Calculated properties

r²SCAN on HSE06 geometries predicts that Ge on Zr's site in monoclinic ZrO2 (P21/c) (charge +1, spin 1/2, about C1 symmetry) has a net spin on all the Ge atoms of 0.00 electrons, a net spin on all the O atoms of 1.04 electrons and a net spin on all the Zr atoms of -0.04 electrons.

DD-RSH-CAM predicts that an O interstitial in diamond-cubic Ge has a distance from the O atom to its nearest neighbour, Ge (charge 0) of 1.74 Å.

RPBE//rev-vdW-DF2 gives AlH₂F* dissociation to AlH₂* + F* on the CoAl(110) surface exposing both Al and Co (remark: this method puts whole depositions too far uphill) a reaction energy (each species adsorbed separately) of 1.47 eV.

ωB97M-V//PBE0-D3(BJ) gives the gas-phase reaction Nb(NtBu)(OtBu)3 → Nb(NtBu)(OtBu)2 + OtBu (remark: not checked against measurements) a bond dissociation enthalpy at 298 K of 455.2 kJ/mol, a Gibbs energy of reaction at 298 K and 1 bar of 388 kJ/mol, a Gibbs energy of reaction at 500 K and 1 bar of 340 kJ/mol and a Gibbs energy of reaction at 700 K and 1 bar of 293 kJ/mol.